- single Ni atom adsorbed on Al(111) at a biaxial strain of −1.5%: transition-state theory on r²SCAN+rVV10 (remark: not checked against measurements; the prefactor is assumed, and may be tenfold off) site-exchange rate per path with a top-layer atom, 25 °C 880 s⁻¹, site-exchange rate per path with a top-layer atom, 100 °C 72000 s⁻¹, site-exchange rate per path with a top-layer atom, 250 °C 1.1e+07 s⁻¹, site-exchange rate per path with a top-layer atom, 400 °C 1.7e+08 s⁻¹